| formula | space group | system | theory | remark | result |
|---|---|---|---|---|---|
| α-Al₂O₃ | R-3c | Cl substitutional on O neighboring a Ca substitutional on Al, charge +2, spin 1, about C1 symmetry, nucleus: O with 4 Al at 1.87 to 2.24 Å and 1 O at 2.11 Å, with the most spin | HSE06 | - | Fermi contact hyperfine coupling a_iso of ¹⁷O -30.1 MHz; uniaxial hyperfine constant b of the oxygen-17 nucleus (A∥ = a + 2b) -46.2 MHz; ¹⁷O quadrupolar coupling constant CQ -9.53 MHz; η 0.35; Voronoi spin population of the atom 0.564 electrons; l = 0 projected spin population in the atom's PAW sphere 0.011 electrons |
| monoclinic HfO2 | P21/c | C on O's site next to Mg on Hf's site, charge +1, spin 1/2, on the O site with 3 Hf at a mean 2.08 Å, about C1 symmetry, nucleus: O with 1 C at 1.41 Å, 2 Hf at 2.22 to 2.42 Å and 1 Mg at 2.34 Å, 1.41 Å from the atom with the most spin | r2SCAN on HSE06 geometries | in a test radical the isotropic part was over 25% off the all-electron value | Fermi contact hyperfine coupling a_iso of ¹⁷O -30.9 MHz; uniaxial hyperfine constant b of the oxygen-17 nucleus (A∥ = a + 2b) -19.9 MHz |
| HfZrO4 | Pc | La on Hf's site next to Mg on Hf's site, polar orthorhombic phase, Hf and Zr in alternate (001) planes, charge 0, spin 1/2, about C1 symmetry, nucleus: O with 2 Zr at 2.09 to 2.10 Å, 1 O at 2.15 Å and 1 Hf at 2.58 Å, with the most spin | PBEsol on HSE06 geometries | a lower, rearranged state exists | Fermi contact hyperfine coupling a_iso of ¹⁷O -28.2 MHz; uniaxial hyperfine constant b of the oxygen-17 nucleus (A∥ = a + 2b) -78.8 MHz; ¹⁷O quadrupolar coupling constant CQ -7.52 MHz; Voronoi spin population of the atom 0.511 electrons |
| monoclinic ZrO2 | P21/c | In on Zr's site, charge +1, spin 1, about C1 symmetry, nucleus: O with 2 Zr at 2.17 to 2.32 Å and 1 In at 2.21 Å, with the most spin | PBEsol on HSE06 geometries | a lower, rearranged state exists | Fermi contact hyperfine coupling a_iso of ¹⁷O -10.4 MHz; uniaxial hyperfine constant b of the oxygen-17 nucleus (A∥ = a + 2b) -35.8 MHz; ¹⁷O quadrupolar coupling constant CQ -6.91 MHz; Voronoi spin population of the atom 0.549 electrons |
| rutile TiO₂ | - | vanadium substitutional on Ti, charge 0, spin 1/2, about C2v symmetry, nucleus: O with 2 Ti at 1.90 to 1.98 Å and 1 V at 1.96 Å, 1.96 Å from the atom with the most spin, mean of 4 alike | r2SCAN on HSE06 geometries | its structure isn't quite that of the measured centre; in a test radical the isotropic part was over 25% off the all-electron value | Fermi contact hyperfine coupling a_iso of ¹⁷O 1.18 MHz; uniaxial hyperfine constant b of the oxygen-17 nucleus (A∥ = a + 2b) -3.60 MHz |
| alpha-quartz SiO2 | P3221 | Hf on Si's site next to interstitial Na, charge 0, spin 1/2, about C1 symmetry, nucleus: O with 2 Si at 1.62 to 1.63 Å, 3.39 Å from the atom with the most spin | HSE06 | this charge is never the stable one | Fermi contact hyperfine coupling a_iso of ¹⁷O -17.2 MHz; uniaxial hyperfine constant b of the oxygen-17 nucleus (A∥ = a + 2b) -1.71 MHz; ¹⁷O quadrupolar coupling constant CQ -5.50 MHz; η 0.12; Voronoi spin population of the atom 0.029 electrons; l = 0 projected spin population in the atom's PAW sphere 0.002 electrons |
| cubic Y2O3 | Ia-3 | Al on Y's site next to interstitial H, charge 0, spin 1/2, on the Y site with 6 O at a mean 2.28 Å, about C1 symmetry, nucleus: O with 1 H at 1.90 Å and 3 Y at 2.19 to 2.21 Å, 1.9 Å from the atom with the most spin | HSE06 | this charge is never the stable one | Fermi contact hyperfine coupling a_iso of ¹⁷O -68.9 MHz; uniaxial hyperfine constant b of the oxygen-17 nucleus (A∥ = a + 2b) -42.6 MHz; ¹⁷O quadrupolar coupling constant CQ -4.13 MHz; η 0.26; Voronoi spin population of the atom 0.262 electrons; l = 0 projected spin population in the atom's PAW sphere 0.010 electrons |
| beta-Ga₂O₃ | - | Ta substitutional on Ga, charge +1, spin 1/2, on the Ga site with 6 O at a mean 2.00 Å, about Cs symmetry, nucleus: O with 2 Ga at 1.85 to 1.97 Å and 1 Ta at 2.01 Å, 2.01 Å from the atom with the most spin, mean of 2 alike | DD-PBE0 on HSE06 geometries | sensitive to the k-mesh | Fermi contact hyperfine coupling a_iso of ¹⁷O 4.12 MHz; uniaxial hyperfine constant b of the oxygen-17 nucleus (A∥ = a + 2b) -4.37 MHz; Voronoi spin population of the atom 0.050 electrons |
| A-La₂O₃ | - | Mn substitutional on La, charge 0, spin 2, about C1 symmetry, nucleus: O with 1 Mn at 1.89 Å and 3 La at 2.41 to 2.53 Å, 1.89 Å from the atom with the most spin, mean of 2 alike | HSE06 | - | Fermi contact hyperfine coupling a_iso of ¹⁷O -0.31 MHz; uniaxial hyperfine constant b of the oxygen-17 nucleus (A∥ = a + 2b) 2.44 MHz; ¹⁷O quadrupolar coupling constant CQ -2.87 MHz; η 0.49; Voronoi spin population of the atom 0.035 electrons; p contribution to the site's PAW-sphere spin magnetisation 0.011 electrons |
| wurtzite ZnO | P6₃mc | Mg substitutional on Zn neighboring a Cu substitutional on Zn, charge +1, spin 1, about C1 symmetry, nucleus: O with 1 Cu at 1.89 Å, 1 Mg at 1.97 Å and 2 Zn at 2.03 to 2.04 Å, 1.89 Å from the atom with the most spin | HSE06 | - | Fermi contact hyperfine coupling a_iso of ¹⁷O -11.7 MHz; uniaxial hyperfine constant b of the oxygen-17 nucleus (A∥ = a + 2b) -9.85 MHz; Voronoi spin population of the atom 0.159 electrons; l = 0 projected spin population in the atom's PAW sphere 0.004 electrons; p contribution to the site's PAW-sphere spin magnetisation 0.139 electrons |
| α-quartz GeO2 | P3121 | Hf on Ge's site, charge +1, spin 1/2, about C1 symmetry, nucleus: O with 1 Ge at 1.85 Å and 1 Hf at 2.11 Å, with the most spin | r2SCAN on HSE06 geometries | in a test radical the isotropic part was over 25% off the all-electron value | Fermi contact hyperfine coupling a_iso of ¹⁷O -80.0 MHz; uniaxial hyperfine constant b of the oxygen-17 nucleus (A∥ = a + 2b) -103 MHz |